1. TiSnGeSiO8 [P1, #1]: MACE-MPA-0 (machine-learned potential) (remark: doubtful: the cell and its end members may not have kept one structure) mixing enthalpy with respect to C2 Sn2GeSiO8 and C2 Ti2GeSiO8 -6.241 meV/atom